{"compound": "Cu_1 on Ta(110)", "method": "r2SCAN+rVV10", "shortest distance to an Ta atom at the transition state of the lowest-barrier hop [Å]": 2.51, "vertical distance above the clean surface's outermost atom at the saddle of the minimum-barrier hop [Å]": 1.98, "Bader charge at the saddle point of the lowest-barrier hop [e]": -0.42, "unsigned Hirshfeld spin moment of the adatom in the transition state for the easiest hop [μ_B]": 0.00}
{"compound": "adsorbed N monomer on clean θ-TaN(0001) (Ta-terminated)", "method": "rev-vdW-DF2", "shortest distance to an Ta atom at the transition state of the lowest-barrier hop [Å]": 1.93, "vertical distance above the clean surface's outermost atom at the saddle of the minimum-barrier hop [Å]": 1.06, "Bader charge at the saddle point of the lowest-barrier hop [e]": -1.47, "unsigned Hirshfeld spin moment of the adatom in the transition state for the easiest hop [μ_B]": 0.00}